| Formula | Case | Method | Remark | E_seg vs. substitutional solute in bulk Cu (E_seg < 0: segregation favored) [eV] |
|---|---|---|---|---|
| Ru at the Σ27 (115)[1-10] symmetric tilt grain boundary in fcc Cu | substituting for Cu 0.3 Å from the boundary plane, one solute atom per 1.00 nm² | DFT (r2SCAN) | this method missed its lab check | 0.07 |